Simulation summary

rev-vdW-DF2 run on ZnEt2 adsorbed on Ir(111), with a quarter layer of O in fcc hollows (2×2), coverage 0.98 per nm², reacted: split into ZnC2H5 (on Ir) and C2H5 (on Ir), 1 Zn-C bond opened finished: length of the shortest adsorbate-to-surface C-Ir bond = 2.15 angstrom